Simulation summary

amorphous W30Si45C25 (a-W30Si45C25), melt-quench model by DFT-PBEsol (remark: some light atoms bonded to each other; a learned potential made the glass) -> Fermi-level density of states 0.34 states/(eV atom)
CoSi (P213), free-standing 1.75 nm thick (100) film, 32 atomic layers, both faces Co/Si-terminated and cut 0.87 Å above the next Co/Si layer, with 5.2 O atoms/nm² adsorbed in an ordered layer on the top face by DFT-r2SCAN (remark: magnetic here, unlike the bulk, perhaps spuriously) -> DOS at E_F per conductor atom 0.254 states/(eV atom)
Rh (No. 225), As randomly substituted for Rh, 2.9 defects per 100 lattice sites by DFT-PBEsol -> electronic density of states at the Fermi energy, N(E_F) 1.2 states/(eV atom)
Al (Fm-3m), randomly placed Ti atoms on Al sites, 12.0 per 100 lattice sites by LDA on PBEsol geometries -> electronic density of states at the Fermi energy, N(E_F) 0.52 states/(eV atom)
ScAl (Pm-3m), free-standing 1.86 nm thick (100) film, 11 atomic layers, both faces Al-terminated by RPBE on rescaled r2SCAN geometries -> electronic density of states at the Fermi energy, N(E_F) 0.440 states/(eV atom)
Ta (No. 229), Cu randomly substituted for Ta, 3.0 defects per 100 lattice sites by LDA on PBEsol geometries -> electronic density of states at the Fermi energy, N(E_F) 1.2 states/(eV atom)
Al3 Ni2 (No. 164), unsupported Ø 0.46 nm nanowire with [2-1-10] axial orientation, made, 5 atoms per unit cell, composition Al3Ni2 by PBEsol on rescaled r2SCAN geometries -> electronic density of states at the Fermi energy, N(E_F) 0.397 states/(eV atom)
Ta2Si (I4/mcm), free-standing 0.65 nm diameter [110] nanowire, 18 atoms per repeat, as Ta12Si6 by DFT-r2SCAN (remark: magnetic here, unlike the bulk, perhaps spuriously) -> broadened density of states at the Fermi level (E_F in the band gap) 0.0944 states/(eV atom)
Al1 Ru1 (No. 221), P randomly substituted for Al, Al-site fraction 12%, overall site fraction 6.1/100 by LDA on PBEsol geometries -> electronic density of states at the Fermi energy, N(E_F) 0.70 states/(eV atom)
Si2 Ti1 (No. 70), Ru randomly substituted for Ti, Ti-site fraction 36%, overall site fraction 11.9/100 by r2SCAN on PBEsol geometries -> electronic density of states at the Fermi energy, N(E_F) 0.31 states/(eV atom)
PtSi (Pnma), free-standing 1.45 nm thick (010) film, 8 atomic layers by PBEsol + non-self-consistent spin-orbit coupling on rescaled r2SCAN geometries -> electronic density of states at the Fermi energy, N(E_F) 0.338 states/(eV atom)
C1 Ta1 (No. 225), unsupported Ø 0.43 nm nanowire with [111] axial orientation, made, 10 atoms per unit cell, composition Ta5C5 by PBEsol + non-self-consistent spin-orbit coupling on rescaled r2SCAN geometries (remark: partly reconstructed from the ideal cut; run without spin, though it may be magnetic) -> electronic density of states at the Fermi energy, N(E_F) 0.330 states/(eV atom)